Simulation summary

| Crystal | Case | Method | Remark | Result |
|---|---|---|---|---|
| gas-phase dissociation InBr3(thf)⁺ → InBr3 + THF⁺ | thf: tetrahydrofuran | ωB97M-V//ωB97X-D3(BJ) | not checked against measurements | dissociation energy at 0 K 1.08 eV |
| O-site N dopant in a-InGaZnO4 | O site originally coordinated by Ga (1.82 Å) and two In (2.10, 2.11 Å), E_F at the CBM, referenced to ½N2 and ½O2 | HSE06 | a learned potential made the glass; not checked against measurements, and a related check on crystals missed; one site in one model | charged-state formation energy (q = +1) 5.84 eV; charged-state formation energy (q = -1) 4.33 eV |